Calculated properties

compound	symmetry	system	theory	remark	result
In3P2As	P-3m1	C_P, substituted fraction x = 1/8	r2SCAN	-	N(E) within ~0.4 eV of E_F 0.445 states/eV per atom
Hf4CN3	Pm-3m	-	LDA	-	N(E) within ~0.4 eV of E_F 0.249 states/eV per atom; ΔH_mix relative to HfN (Fm-3m) and HfC (Fm-3m) -43.47 meV atom⁻¹
NbMoS2Se2	P-6m2	Bi substituting for Mo, 1 in 4	GFN1-xTB (tight binding)	doubtful: it relaxed to a cell whose proportions differ from the given one's by over 8%	N(E) within ~0.4 eV of E_F 0.748 states/eV per atom
BaSrNb2O6	Cmmm	Va_O^× (site 2 of 2), 30-atom host supercell	revTPSS	-	N(E) within ~0.4 eV of E_F 0.306 states/eV per atom